Formula	Space group	Theory	Remark	Result
CdHgZn2S4	#156	GGA-PBEsol	-	hole effective mass (harmonic mean over directions) 0.298 mₑ; polycrystalline shear modulus in the Voigt-Reuss-Hill approximation 22.32 GPa; Young's modulus E in the Hill approximation 60.25 GPa; C11 92.59 GPa; C12 50.34 GPa
Cs2Na2Mg4AsP3	#107	SCAN+rVV10	-	hole effective mass (harmonic mean over directions) 0.694 mₑ; excess enthalpy over a mechanical mixture of P4mm CsNaMg2P2 and P4mm CsNaMg2As2 -4.053 meV/atom
CsYSe2	#164	SCAN	-	hole effective mass (harmonic mean over directions) 0.497 mₑ
KSrP	#216	GGA-PBEsol	doubtful	hole effective mass (harmonic mean over directions) 1.312 mₑ
BeZnSn2N4	#82	r2SCAN meta-GGA	-	hole effective mass (harmonic mean over directions) 0.286 mₑ
BaSrScSbO6	#216	GGA-PBEsol	doubtful	hole effective mass (harmonic mean over directions) 1.136 mₑ
MgCd2SeSTe	#8	WC	-	hole effective mass (harmonic mean over directions) 0.267 mₑ
NaLiZnPbSe4	#7	GGA-PBEsol	-	hole effective mass (harmonic mean over directions) 0.415 mₑ; polycrystalline shear modulus in the Voigt-Reuss-Hill approximation 8.98 GPa; Young's modulus E in the Hill approximation 24.47 GPa; Poisson's ratio from the Hill-averaged bulk and shear moduli 0.363; longitudinal acoustic velocity (polycrystalline average) 2.984 km/s
MgLiCuSnSe4	#82	MS1	-	hole effective mass (harmonic mean over directions) 0.456 mₑ
LiAuS	Cmcm	vdW-DF3-opt2	-	hole effective mass (harmonic mean over directions) 0.661 mₑ; polycrystalline shear modulus in the Voigt-Reuss-Hill approximation 8.11 GPa; Young's modulus E in the Hill approximation 21.91 GPa; Poisson's ratio from the Hill-averaged bulk and shear moduli 0.350; longitudinal acoustic velocity (polycrystalline average) 2.294 km/s
Ca2WSe5	#5	TASK	-	hole effective mass (harmonic mean over directions) 1.185 mₑ
YSi2TaO8	#82	r2SCAN meta-GGA	-	hole effective mass (harmonic mean over directions) 1.593 mₑ